DFT results

Q: What does r²SCAN on HSE06 geometries give for Ge on Al's site next to Ge on Al's site in wurtzite AlN [P63mc] (charge -1, spin 1/2, about Cs symmetry) (remark: this charge is never the stable one)?
A: The net spin magnetization summed over all Al sites is 0.12 electrons, the net spin magnetization summed over all Ge sites is 0.37 electrons and the net spin magnetization summed over all N sites is 0.51 electrons.

Task: estimate the HSE06 result for Ni_i in α-alumina (charge +2, spin 1, about S6 symmetry).
Answer: net spin magnetization summed over all Al sites -0.01 electrons, net spin magnetization summed over all Ni sites 1.63 electrons and net spin magnetization summed over all O sites 0.38 electrons